First-principles data

HSE06 hybrid DFT gives Cu2ZnIn2S5 in Cm a theoretical energy band gap of 1.20 eV.
HSE06 hybrid DFT gives MgZnSi2Sb4 in I-4 a theoretical energy band gap of 1.13 eV.
HSE06 hybrid DFT gives Ca2AsCl in R-3m a theoretical energy band gap of 2.05 eV.
HSE06 hybrid DFT gives In2TeS2 in I41md a theoretical energy band gap of 2.51 eV.
r2SCAN meta-GGA gives Rb2Mn3O4 in Ibam a theoretical energy band gap of 1.40 eV.
r2SCANh gives SrZnB2O5 in C2 a theoretical energy band gap of 5.21 eV.
HSE06 hybrid DFT predicts that Cs2S2O6 in P63mc has a theoretical energy band gap of 6.95 eV.
HSE06 hybrid DFT predicts that LaCuSe2 in P21/c has a theoretical energy band gap of 1.72 eV.